{"formula": "the gas-phase dissociation Mo(NtBu)F⁻ → MoF⁻ + NtBu", "xc": "ωB97M-V//ωB97X-D3(BJ)", "remark": "not checked against measurements; a ground state's spin is unsure", "reaction energy for dissociation at 0 K [eV]": 5.01}
{"formula": "gas-phase dissociation SiCl2(OEt)⁻ → SiCl(OEt)⁻ + Cl", "xc": "ωB97M-V//ωB97X-D3(BJ)", "remark": "not checked against measurements", "reaction energy for dissociation at 0 K [eV]": 4.91}
{"formula": "gas-phase dissociation Ti(NMe2)2⁺ → Ti(NMe2)⁺ + NMe2", "xc": "ωB97M-V//ωB97X-D3(BJ)", "remark": "not checked against measurements", "reaction energy for dissociation at 0 K [eV]": 3.56}
{"formula": "gas-phase dissociation AsH2(SMe)⁻ → AsH2⁻ + SMe", "xc": "ωB97M-V//ωB97X-D3(BJ)", "remark": "not checked against measurements", "reaction energy for dissociation at 0 K [eV]": 1.30}
{"formula": "gas-phase dissociation CF3CH=CHF⁻ → CF3CHCF + H⁻", "case": "parent molecule: (E)-1,3,3,3-tetrafluoropropene", "xc": "ωB97M-V//ωB97X-D3(BJ)", "remark": "not checked against measurements; the ion is at best metastable", "reaction energy for dissociation at 0 K [eV]": 3.75}
{"formula": "TaCl(OH)⁺ → Cl⁺ + Ta(OH) in the gas phase", "xc": "ωB97M-V//ωB97X-D3(BJ)", "remark": "not checked against measurements", "reaction energy for dissociation at 0 K [eV]": 10.81}
{"formula": "gas-phase dissociation SbMe2(SMe)⁺ → SbMe2⁺ + SMe", "xc": "ωB97M-V//ωB97X-D3(BJ)", "remark": "not checked against measurements", "reaction energy for dissociation at 0 K [eV]": 2.09}
{"formula": "the gas-phase dissociation RhH(CO)3⁺ → RhH(CO)2⁺ + CO", "xc": "ωB97M-V//ωB97X-D3(BJ)", "remark": "not checked against measurements", "reaction energy for dissociation at 0 K [eV]": 1.07}